Relaxed structures from a DFT study of these cases:
- MoCl5 adsorbed on a full inhibitor layer of octylphosphonic acid (bound by OctPO3H2 → PC8H18O3* + ½ H2; 5.0 per nm²) on bare TiN(100)
- the reaction MoCl5 → MoCl4* + Cl* at a full inhibitor layer of octylphosphonic acid (bound by OctPO3H2 → PC8H18O3* + ½ H2; 5.0 per nm²) on bare TiN(100)
- the reaction [C8H17O3P]H* + MoCl5 → [C8H17O3P]MoCl4* + HCl at a full inhibitor layer of octylphosphonic acid (bound by OctPO3H2 → PC8H18O3* + ½ H2; 5.0 per nm²) on bare TiN(100)
- MoCl5 adsorbed on a full inhibitor layer of octylphosphonic acid (bound by OctPO3H2 → PC8H18O3* + ½ H2; 5.0 per nm²), less one molecule per cell, on bare TiN(100)
- the reaction MoCl5 → MoCl4* + Cl* at a full inhibitor layer of octylphosphonic acid (bound by OctPO3H2 → PC8H18O3* + ½ H2; 5.0 per nm²), less one molecule per cell, on bare TiN(100)
- the reaction [C8H17O3P]H* + MoCl5 → [C8H17O3P]MoCl4* + HCl at a full inhibitor layer of octylphosphonic acid (bound by OctPO3H2 → PC8H18O3* + ½ H2; 5.0 per nm²), less one molecule per cell, on bare TiN(100)

They can include metastable forms and reference structures, such as a clean host or a free molecule. Learned potentials proposed many of the starting structures, and made any amorphous part.

A slab (C64Cl5H144MoN80O24P8Ti80, net moment 2.3 μB), relaxed in r2SCAN+rVV10 with the first 80 atoms held:
406
Lattice="13.3585 0 0 0 13.3585 0 0 0 35" pbc="T T F"
N 0 0 6
N 6.679 0 6
Ti 4.676 0.668 6
Ti 11.355 0.668 6
N 2.672 1.336 6
N 9.351 1.336 6
Ti 0.668 2.004 6
Ti 7.347 2.004 6
N 5.343 2.672 6
N 12.023 2.672 6
Ti 3.34 3.34 6
Ti 10.019 3.34 6
N 1.336 4.008 6
N 8.015 4.008 6
Ti 6.011 4.676 6
Ti 12.691 4.676 6
N 4.008 5.343 6
N 10.687 5.343 6
Ti 2.004 6.011 6
Ti 8.683 6.011 6
N 0 6.679 6
N 6.679 6.679 6
Ti 4.676 7.347 6
Ti 11.355 7.347 6
N 2.672 8.015 6
N 9.351 8.015 6
Ti 0.668 8.683 6
Ti 7.347 8.683 6
N 5.343 9.351 6
N 12.023 9.351 6
Ti 3.34 10.019 6
Ti 10.019 10.019 6
N 1.336 10.687 6
N 8.015 10.687 6
Ti 6.011 11.355 6
Ti 12.691 11.355 6
N 4.008 12.023 6
N 10.687 12.023 6
Ti 2.004 12.691 6
Ti 8.683 12.691 6
Ti 0 0 8.112
Ti 6.679 0 8.112
N 4.676 0.668 8.112
N 11.355 0.668 8.112
Ti 2.672 1.336 8.112
Ti 9.351 1.336 8.112
N 0.668 2.004 8.112
N 7.347 2.004 8.112
Ti 5.343 2.672 8.112
Ti 12.023 2.672 8.112
N 3.34 3.34 8.112
N 10.019 3.34 8.112
Ti 1.336 4.008 8.112
Ti 8.015 4.008 8.112
N 6.011 4.676 8.112
N 12.691 4.676 8.112
Ti 4.008 5.343 8.112
Ti 10.687 5.343 8.112
N 2.004 6.011 8.112
N 8.683 6.011 8.112
Ti 0 6.679 8.112
Ti 6.679 6.679 8.112
N 4.676 7.347 8.112
N 11.355 7.347 8.112
Ti 2.672 8.015 8.112
Ti 9.351 8.015 8.112
N 0.668 8.683 8.112
N 7.347 8.683 8.112
Ti 5.343 9.351 8.112
Ti 12.023 9.351 8.112
N 3.34 10.019 8.112
N 10.019 10.019 8.112
Ti 1.336 10.687 8.112
Ti 8.015 10.687 8.112
N 6.011 11.355 8.112
N 12.691 11.355 8.112
Ti 4.008 12.023 8.112
Ti 10.687 12.023 8.112
N 2.004 12.691 8.112
N 8.683 12.691 8.112
N 13.356 0.001 10.236
Ti 4.695 0.667 10.227
Ti 11.33 0.666 10.22
N 2.671 1.337 10.235
Ti 0.652 2.032 10.218
Ti 7.358 2.008 10.229
Ti 10.03 3.34 10.232
Ti 3.35 3.358 10.222
Ti 6.011 4.684 10.238
Ti 12.693 4.672 10.223
Ti 1.994 6.01 10.241
Ti 8.674 5.989 10.212
Ti 4.683 7.335 10.236
Ti 11.376 7.345 10.229
N 9.351 8.013 10.243
Ti 0.675 8.684 10.227
Ti 7.324 8.69 10.206
Ti 3.344 10.017 10.224
Ti 10.021 10.034 10.22
N 1.336 10.683 10.249
Ti 12.679 11.339 10.223
Ti 6.005 11.353 10.221
Ti 2.015 12.666 10.211
Ti 8.67 12.694 10.232
N 6.679 0 10.262
N 9.347 1.337 10.266
N 5.349 2.674 10.257
N 12.019 2.669 10.262
N 1.339 4.011 10.259
N 8.016 4.003 10.262
N 4.007 5.348 10.268
N 10.69 5.344 10.256
N 0.004 6.679 10.266
N 6.683 6.68 10.269
N 2.676 8.011 10.265
N 5.335 9.349 10.258
N 12.022 9.347 10.251
N 8.012 10.689 10.252
N 4.01 12.024 10.25
N 10.679 12.025 10.255
Ti 2.665 1.335 12.214
Ti 9.348 8.015 12.23
Ti -0.001 13.352 12.216
N 11.366 0.642 12.283
N 4.658 0.685 12.317
N 0.675 1.987 12.34
N 7.356 1.985 12.288
N 3.347 3.314 12.292
N 10.019 3.356 12.308
N 6.007 4.701 12.319
N 12.697 4.658 12.286
N 1.996 6.026 12.323
N 8.707 6 12.267
N 4.698 7.327 12.302
N 11.335 7.37 12.307
N 0.677 8.671 12.294
N 7.346 8.711 12.255
Ti 12.033 9.37 12.35
N 3.328 10.032 12.292
N 10.02 9.997 12.293
N 6.01 11.341 12.287
N 12.679 11.379 12.298
N 1.995 12.707 12.328
N 8.666 12.702 12.317
Ti 9.351 1.338 12.415
Ti 5.35 2.664 12.357
Ti 12.047 2.659 12.41
Ti 1.326 3.994 12.396
Ti 8.021 4.02 12.398
Ti 4.009 5.333 12.382
Ti 10.681 5.344 12.375
Ti 6.704 6.7 12.446
Ti 13.353 6.686 12.408
Ti 2.665 8.015 12.382
Ti 5.348 9.357 12.398
Ti 1.353 10.704 12.365
Ti 7.997 10.665 12.384
Ti 3.989 12.031 12.363
Ti 10.653 12.012 12.36
Ti 6.668 13.351 12.373
O 9.592 1.42 14.375
O 11.914 2.478 14.386
O 5.598 2.714 14.405
O 7.821 3.923 14.369
O 1.493 4.049 14.376
O 10.836 5.44 14.402
O 13.095 6.626 14.389
O 2.9 8.058 14.421
O 5.15 9.271 14.366
O 12.275 9.548 14.42
O 1.225 10.653 14.351
O 8.156 10.664 14.358
O 4.117 12.076 14.397
O 3.794 5.138 14.453
O 10.399 11.858 14.454
O 6.402 13.24 14.459
Cl 7.302 7.043 14.688
H 11.734 11.872 15.103
H 4.833 1.669 15.152
P 10.672 2.117 15.205
P 6.647 3.501 15.232
P 2.522 4.76 15.243
P 11.842 6.296 15.196
H 11.568 8.419 15.16
P 3.998 8.783 15.229
P 13.317 10.417 15.152
P 9.152 11.402 15.24
P 5.104 12.906 15.221
H 10.146 4.203 15.273
H 5.123 4.987 15.297
H 2.114 6.858 15.297
H 7.726 13.002 15.314
H 3.288 10.783 15.357
O 12.679 11.814 15.476
O 4.401 0.886 15.639
O 11.136 7.632 15.62
O 10.093 3.41 15.868
O 5.884 4.698 15.881
O 1.964 6.073 15.888
O 8.457 12.64 15.897
O 3.356 10.013 15.967
H 4.981 6.865 16.13
H 11.716 0.29 16.244
H 7.922 1.841 16.309
H 3.414 2.855 16.29
H 10.178 9.543 16.282
H 12.864 4.599 16.427
H 6.064 11.155 16.422
H 1.066 8.855 16.495
C 11.103 1.114 16.612
C 2.822 3.7 16.649
C 4.516 7.743 16.576
C 9.566 10.373 16.638
C 7.175 2.562 16.65
C 12.223 5.44 16.717
C 0.372 9.67 16.717
C 5.455 12.014 16.73
H 1.838 3.28 16.89
H 8.609 9.923 16.932
H 10.171 0.676 16.982
H 6.298 1.995 16.977
H 11.286 5.001 17.068
H 3.595 7.409 17.068
H 6.415 8.602 17.137
H 12.825 9.219 17.134
H 4.501 11.595 17.057
H 1.687 11.329 17.179
H 12.761 2.298 17.336
H 8.533 4.025 17.496
H 0.39 6.773 17.489
H 11.142 11.565 17.524
H 4.372 4.848 17.633
C 5.457 8.36 17.609
H 7.008 13.27 17.59
C 11.837 1.856 17.727
C 0.988 10.67 17.7
C 7.702 3.399 17.823
C 12.855 6.258 17.845
C 10.213 11.073 17.832
C 3.453 4.322 17.893
C 6.096 12.76 17.899
H 5.032 9.294 17.99
H 11.221 2.687 18.084
H 0.195 11.314 18.091
H 6.912 4.071 18.171
H 12.146 7.021 18.183
H 9.55 11.864 18.199
H 5.403 0.166 18.268
H 2.771 5.064 18.321
H 6.143 6.477 18.405
H 2.486 9.323 18.448
H 12.826 0.125 18.539
H 4.392 2.474 18.454
H 8.837 1.73 18.562
H 0.491 4.524 18.628
H 11.149 9.282 18.563
H 7.07 10.985 18.622
C 5.648 7.385 18.769
C 12.159 0.925 18.887
C 3.767 3.246 18.924
C 1.712 9.988 18.851
C 8.143 2.484 18.958
C 13.225 5.344 19.008
C 10.518 10.09 18.956
C 6.435 11.787 19.022
H 4.651 7.071 19.108
H 11.234 0.427 19.21
H 2.838 2.737 19.217
H 3.055 11.624 19.25
H 7.271 1.923 19.319
H 9.59 9.603 19.283
H 12.316 4.869 19.4
H 1.01 9.349 19.404
H 5.518 11.296 19.373
H 0.372 2.101 19.777
H 9.718 3.694 19.812
H 1.504 6.526 19.77
H 7.47 8.023 19.768
C 2.341 10.996 19.802
H 12.063 11.331 19.796
H 5.435 4.21 19.885
H 8.07 12.911 19.855
C 6.394 7.957 19.972
C 12.784 1.634 20.079
C 8.804 3.182 20.141
H 6.051 8.984 20.145
C 11.214 10.731 20.149
C 4.472 3.767 20.167
C 0.601 6.029 20.153
H 1.56 11.677 20.162
C 7.141 12.44 20.2
H 12.13 2.456 20.396
H 8.144 3.968 20.53
H 3.886 4.579 20.616
H 13.329 6.818 20.58
H 12.377 8.999 20.625
H 10.532 11.437 20.642
H 6.52 13.255 20.595
H 5.225 1.833 20.722
H 3.862 9.73 20.666
H 9.764 1.387 20.827
H 1.563 4.217 20.795
H 8.054 10.63 20.927
H 0.321 13.236 20.936
C 3.03 10.365 21.003
H 6.56 6.141 21.144
C 9.129 2.181 21.244
C 4.691 2.669 21.196
C 0.979 5.033 21.243
C 6.132 7.147 21.239
C 11.717 9.702 21.15
C 13.027 0.7 21.256
H 5.046 7.002 21.319
C 7.451 11.46 21.319
H 12.078 0.229 21.543
H 8.199 1.683 21.547
H 3.715 2.262 21.495
Cl 10.148 6.329 21.55
H 10.877 9.1 21.515
H 2.324 9.692 21.505
H 4.315 12.014 21.549
H 0.061 4.568 21.626
H 6.514 11.009 21.669
H 13.183 11.048 21.985
C 3.537 11.389 22.01
H 2.68 6.092 22.057
H 1.266 1.796 22.187
H 10.757 3.216 22.225
H 6.468 3.418 22.165
H 9.106 12.554 22.151
C 12.464 10.296 22.336
H 2.717 12.075 22.263
C 5.452 3.103 22.44
C 1.754 5.619 22.414
H 6.509 8.892 22.441
C 0.287 1.386 22.465
C 9.803 2.742 22.489
C 6.613 7.805 22.529
H 0.653 8.823 22.539
C 8.171 12.096 22.497
H 13.031 2.25 22.749
H 7.689 7.633 22.674
H 9.169 3.532 22.915
H 4.972 3.985 22.882
H 1.162 6.417 22.88
H 7.565 12.922 22.89
H 5.976 1.105 22.999
H 2.721 3.793 23.003
H 4.883 10.067 23.035
H 11.757 10.833 22.983
H 10.63 0.858 23.086
C 13.203 9.241 23.15
H 9.082 10.294 23.211
C 4.072 10.758 23.288
H 12.529 8.405 23.359
H 1.002 12.926 23.355
C 10.026 1.655 23.535
C 5.522 1.986 23.471
C 2.084 4.56 23.46
H 4.761 7.472 23.537
C 8.471 11.109 23.613
C 0.447 0.461 23.664
H 4.501 1.685 23.736
H 1.16 4.046 23.74
C 5.829 7.329 23.746
H 3.285 10.141 23.737
H 9.06 1.195 23.767
Mo 10.131 6.263 23.838
H 5.974 6.25 23.868
H 7.535 10.644 23.944
H 5.398 12.364 23.892
H 12.819 0.104 23.981
Cl 12.161 5.41 24.322
H 1.06 10.636 24.282
C 4.564 11.785 24.297
H 2.157 1.462 24.544
H 7.326 2.621 24.49
H 3.704 5.596 24.469
C 0.4 9.782 24.458
H 10.139 12.166 24.515
H 11.667 2.553 24.635
H 3.77 12.491 24.556
C 6.294 2.354 24.727
C 2.753 5.114 24.707
C 1.159 1.123 24.836
C 10.682 2.123 24.823
Cl 10.14 8.302 24.805
C 9.173 11.743 24.805
Cl 8.459 5.28 25.019
C 6.189 8.052 25.035
H 0.968 9.024 25.001
H 5.973 9.12 24.953
H 12.948 10.121 25.108
H 0.609 1.997 25.19
H 5.842 3.215 25.226
H 2.116 5.86 25.189
H 4.904 11.314 25.221
H 8.574 12.554 25.227
H 10.081 2.889 25.319
H 7.249 7.947 25.271
H 6.316 1.527 25.44
H 2.952 4.326 25.437
H 10.807 1.293 25.522
H 9.353 11.014 25.597
H 1.271 0.437 25.678
H 5.619 7.662 25.88

A slab (C64Cl5H144MoN80O24P8Ti80, net moment 2.3 μB), relaxed in r2SCAN+rVV10 with the first 80 atoms held:
406
Lattice="13.3585 0 0 0 13.3585 0 0 0 35" pbc="T T F"
N 0 0 6
N 6.679 0 6
Ti 4.676 0.668 6
Ti 11.355 0.668 6
N 2.672 1.336 6
N 9.351 1.336 6
Ti 0.668 2.004 6
Ti 7.347 2.004 6
N 5.343 2.672 6
N 12.023 2.672 6
Ti 3.34 3.34 6
Ti 10.019 3.34 6
N 1.336 4.008 6
N 8.015 4.008 6
Ti 6.011 4.676 6
Ti 12.691 4.676 6
N 4.008 5.343 6
N 10.687 5.343 6
Ti 2.004 6.011 6
Ti 8.683 6.011 6
N 0 6.679 6
N 6.679 6.679 6
Ti 4.676 7.347 6
Ti 11.355 7.347 6
N 2.672 8.015 6
N 9.351 8.015 6
Ti 0.668 8.683 6
Ti 7.347 8.683 6
N 5.343 9.351 6
N 12.023 9.351 6
Ti 3.34 10.019 6
Ti 10.019 10.019 6
N 1.336 10.687 6
N 8.015 10.687 6
Ti 6.011 11.355 6
Ti 12.691 11.355 6
N 4.008 12.023 6
N 10.687 12.023 6
Ti 2.004 12.691 6
Ti 8.683 12.691 6
Ti 0 0 8.112
Ti 6.679 0 8.112
N 4.676 0.668 8.112
N 11.355 0.668 8.112
Ti 2.672 1.336 8.112
Ti 9.351 1.336 8.112
N 0.668 2.004 8.112
N 7.347 2.004 8.112
Ti 5.343 2.672 8.112
Ti 12.023 2.672 8.112
N 3.34 3.34 8.112
N 10.019 3.34 8.112
Ti 1.336 4.008 8.112
Ti 8.015 4.008 8.112
N 6.011 4.676 8.112
N 12.691 4.676 8.112
Ti 4.008 5.343 8.112
Ti 10.687 5.343 8.112
N 2.004 6.011 8.112
N 8.683 6.011 8.112
Ti 0 6.679 8.112
Ti 6.679 6.679 8.112
N 4.676 7.347 8.112
N 11.355 7.347 8.112
Ti 2.672 8.015 8.112
Ti 9.351 8.015 8.112
N 0.668 8.683 8.112
N 7.347 8.683 8.112
Ti 5.343 9.351 8.112
Ti 12.023 9.351 8.112
N 3.34 10.019 8.112
N 10.019 10.019 8.112
Ti 1.336 10.687 8.112
Ti 8.015 10.687 8.112
N 6.011 11.355 8.112
N 12.691 11.355 8.112
Ti 4.008 12.023 8.112
Ti 10.687 12.023 8.112
N 2.004 12.691 8.112
N 8.683 12.691 8.112
N 13.357 0.001 10.237
Ti 4.697 0.669 10.227
Ti 11.33 0.665 10.219
N 2.672 1.338 10.236
Ti 0.653 2.031 10.216
Ti 7.356 2.009 10.229
Ti 10.03 3.339 10.23
Ti 3.353 3.362 10.221
Ti 6.008 4.682 10.238
Ti 12.692 4.67 10.224
Ti 1.996 6.005 10.236
Ti 8.681 5.988 10.213
Ti 4.675 7.335 10.233
Ti 11.374 7.348 10.233
N 9.35 8.014 10.241
Ti 0.675 8.686 10.225
Ti 7.324 8.695 10.212
Ti 3.347 10.017 10.221
Ti 10.021 10.033 10.221
N 1.336 10.684 10.246
Ti 12.678 11.339 10.225
Ti 6.003 11.352 10.222
Ti 2.017 12.667 10.212
Ti 8.669 12.693 10.233
N 6.679 0 10.263
N 9.346 1.336 10.264
N 5.349 2.675 10.26
N 12.019 2.668 10.26
N 1.339 4.01 10.26
N 8.016 4.003 10.262
N 4.007 5.348 10.274
N 10.692 5.344 10.254
N 0.003 6.678 10.261
N 6.683 6.681 10.263
N 2.672 8.011 10.261
N 5.336 9.347 10.264
N 12.023 9.348 10.251
N 8.012 10.689 10.254
N 4.01 12.025 10.252
N 10.678 12.025 10.255
Ti 2.667 1.331 12.213
Ti 9.356 8.015 12.228
Ti 13.356 13.352 12.217
N 11.363 0.639 12.281
N 4.66 0.69 12.312
N 0.675 1.985 12.333
N 7.352 1.985 12.29
N 3.35 3.316 12.287
N 10.022 3.356 12.307
N 6.008 4.702 12.322
N 12.699 4.657 12.292
N 1.988 6.021 12.307
N 8.708 6.003 12.273
N 4.692 7.325 12.295
N 11.343 7.371 12.322
N 0.673 8.675 12.295
N 7.346 8.707 12.27
Ti 12.038 9.375 12.347
N 3.328 10.034 12.281
N 10.02 9.998 12.295
Ti 1.353 10.706 12.347
N 6.01 11.337 12.286
N 12.683 11.38 12.305
N 1.996 12.708 12.329
N 8.665 12.702 12.317
Ti 9.351 1.334 12.411
Ti 5.351 2.681 12.37
Ti 12.044 2.658 12.404
Ti 1.324 3.987 12.404
Ti 8.03 4.015 12.394
Ti 4.008 5.34 12.441
Ti 10.684 5.348 12.366
Ti 6.703 6.696 12.373
Ti 13.345 6.687 12.374
Ti 2.654 8.008 12.393
Ti 5.341 9.356 12.424
Ti 7.995 10.662 12.388
Ti 3.991 12.028 12.379
Ti 10.651 12.012 12.358
Ti 6.67 13.357 12.378
O 2.85 8.063 14.347
O 9.577 1.425 14.374
O 11.919 2.444 14.375
O 5.577 2.775 14.438
O 7.86 3.885 14.358
O 1.507 3.987 14.371
O 3.745 5.189 14.409
O 10.852 5.457 14.406
O 13.129 6.623 14.448
O 5.109 9.241 14.379
O 12.277 9.583 14.423
O 1.247 10.662 14.395
O 8.15 10.677 14.367
O 4.14 12.084 14.354
O 10.393 11.862 14.463
O 6.421 13.242 14.455
Cl 7.347 7.087 14.725
H 11.734 11.92 15.084
H 4.843 1.644 15.171
P 10.67 2.11 15.194
P 6.682 3.502 15.239
P 2.538 4.731 15.226
P 11.834 6.312 15.218
H 11.579 8.447 15.151
P 3.928 8.73 15.203
P 13.303 10.461 15.162
P 5.118 12.879 15.206
H 10.196 4.211 15.254
H 1.162 6.371 15.325
P 9.146 11.41 15.253
H 7.732 13.012 15.333
H 2.652 10.425 15.362
O 12.691 11.877 15.437
H 6.504 5.621 15.519
O 11.141 7.661 15.61
O 4.426 0.858 15.652
O 10.129 3.422 15.853
O 6.107 4.786 15.914
O 1.84 5.955 15.919
O 8.458 12.648 15.922
O 3.247 9.923 15.971
H 4.818 6.753 16.065
H 3.615 2.901 16.239
H 11.257 0.109 16.294
H 7.816 1.712 16.27
H 10.085 9.495 16.283
H 6.163 11.159 16.38
H 12.797 4.597 16.462
C 4.468 7.675 16.529
H 0.892 8.805 16.481
C 11.077 1.13 16.618
C 7.139 2.487 16.638
C 2.961 3.688 16.61
C 9.548 10.372 16.648
C 12.184 5.46 16.749
C 0.287 9.686 16.729
C 5.464 11.945 16.691
H 13.169 1.61 16.783
H 6.367 8.643 16.764
H 2.018 3.194 16.877
H 4.531 11.428 16.925
H 6.224 1.985 16.966
H 8.572 9.999 16.981
H 11.233 5.052 17.102
H 3.574 7.417 17.104
H 12.696 9.312 17.124
H 10.174 1.107 17.238
H 1.822 11.107 17.333
C 12.272 1.652 17.411
C 5.547 8.306 17.406
H 8.64 3.798 17.457
H 0.352 6.817 17.501
H 11.255 11.412 17.476
H 4.48 4.893 17.558
H 12.119 2.702 17.68
H 6.803 13.351 17.67
C 7.759 3.259 17.806
C 3.571 4.359 17.839
C 1.004 10.539 17.779
C 10.282 11.039 17.811
C 12.85 6.258 17.872
H 5.143 9.194 17.902
C 5.97 12.694 17.924
H 6.331 6.383 17.991
H 7.051 4.011 18.161
H 2.875 5.1 18.243
H 0.308 11.275 18.19
H 9.719 11.915 18.153
H 12.139 6.988 18.273
H 8.128 7.981 18.308
H 5.168 13.331 18.316
H 2.108 8.82 18.416
H 12.542 13.128 18.396
H 4.515 2.529 18.458
H 0.575 4.529 18.536
C 6.099 7.347 18.458
H 8.535 1.385 18.554
H 10.994 9.169 18.613
H 7.326 11.19 18.62
C 12.473 0.828 18.672
H 1.244 1.05 18.88
C 3.904 3.325 18.907
C 1.548 9.64 18.882
C 8.146 2.332 18.955
C 13.316 5.32 18.982
C 10.489 10.075 18.975
C 6.443 11.721 19
C 7.366 7.908 19.094
H 2.983 2.835 19.248
H 5.332 7.15 19.217
H 5.68 10.95 19.168
H 11.578 0.917 19.303
H 10.108 3.122 19.309
H 12.446 4.815 19.423
H 7.173 8.935 19.432
H 0.708 9.169 19.412
H 9.516 9.74 19.351
H 3.332 10.74 19.362
C 0.34 1.212 19.484
H 7.25 2.063 19.525
H 0.312 2.283 19.72
H 1.643 6.483 19.652
H 12.251 11.059 19.708
H 5.594 4.346 19.759
C 9.192 2.929 19.885
C 2.454 10.336 19.885
H 8.087 6.067 19.962
C 4.65 3.901 20.1
C 0.753 6.006 20.083
C 11.301 10.686 20.108
H 8.856 3.908 20.249
H 7.39 13.277 20.15
C 7.926 7.11 20.266
H 1.94 11.199 20.325
C 6.783 12.383 20.329
H 4.073 4.724 20.541
H 0.155 6.815 20.521
H 8.919 7.504 20.518
H 10.782 11.569 20.506
H 0.409 12.698 20.527
H 3.404 8.522 20.559
H 9.756 1.023 20.723
H 5.381 1.966 20.691
H 1.796 4.247 20.75
C 0.429 0.408 20.772
H 12.053 8.802 20.819
H 8.497 11.188 20.819
H 5.859 12.734 20.808
H 2.566 0.49 21.038
C 2.897 9.393 20.997
C 9.521 2.038 21.076
C 4.942 2.854 21.165
C 1.171 5.039 21.183
C 11.596 9.708 21.236
H 11.57 2.65 21.265
C 7.54 11.465 21.281
H 12.886 0.59 21.368
H 6.136 6.578 21.373
H 6.988 10.525 21.413
C 7.06 7.153 21.521
H 2.005 8.995 21.499
C 1.656 0.707 21.616
H 4.001 2.513 21.612
H 0.278 4.54 21.58
H 4.752 10.332 21.564
H 8.629 1.935 21.708
H 6.746 8.19 21.705
H 10.658 9.379 21.701
H 1.691 1.781 21.844
H 6.83 3.657 21.796
H 0.087 10.637 21.81
C 10.679 2.571 21.905
H 2.812 6.214 21.945
C 3.802 10.043 22.032
H 10.454 3.594 22.227
C 5.879 3.35 22.254
C 1.918 5.703 22.33
Cl 11.369 6.252 22.254
C 12.519 10.299 22.292
H 3.344 10.979 22.376
H 8.267 13.078 22.505
H 8.108 5.599 22.591
C 7.801 12.093 22.642
H 5.461 4.254 22.716
H 12.062 11.199 22.723
H 1.653 12.201 22.67
H 11.157 0.683 22.835
H 6.48 1.379 22.847
H 1.286 6.487 22.767
C 7.778 6.631 22.761
H 8.695 7.225 22.891
H 4.582 8.24 22.913
C 1.677 13.268 22.913
H 2.938 3.93 22.984
H 0.038 8.461 22.988
C 11.015 1.732 23.131
H 9.663 11.108 23.052
H 6.843 12.28 23.145
H 13.126 2.224 23.185
C 4.073 9.154 23.239
H 3.817 0.012 23.255
C 6.15 2.306 23.329
C 2.325 4.726 23.425
C 12.884 9.332 23.41
H 0.755 0.105 23.47
C 8.691 11.249 23.542
H 3.117 8.829 23.665
H 8.263 10.245 23.652
C 2.883 0.219 23.785
H 10.162 1.739 23.818
H 5.212 2.063 23.839
C 12.257 2.246 23.848
H 8.131 3.009 23.845
H 1.427 4.237 23.821
H 6.006 6.16 23.902
H 11.943 8.964 23.857
H 5.882 10.14 23.921
C 6.936 6.718 24.021
H 2.892 1.274 24.07
H 1.311 10.343 24.091
H 12.116 3.281 24.169
H 3.979 5.903 24.173
H 6.677 7.755 24.243
C 7.189 2.76 24.341
C 4.897 9.859 24.306
Mo 11.034 6.671 24.482
C 0.37 9.967 24.502
C 3.091 5.395 24.556
H 4.401 10.777 24.635
H 12.493 1.654 24.734
H 2.88 12.986 24.703
H 9.325 12.879 24.819
H 6.86 3.657 24.871
H 7.459 6.313 24.887
C 8.894 11.879 24.913
H 13.206 10.812 24.957
H 7.398 1.988 25.085
H 2.476 6.149 25.051
Cl 9.925 4.836 25.182
H 5.051 9.23 25.184
H 3.414 4.676 25.311
H 0.611 9.252 25.29
H 7.941 11.978 25.44
Cl 13.041 6.414 25.472
Cl 9.846 8.34 25.485
H 9.559 11.281 25.537
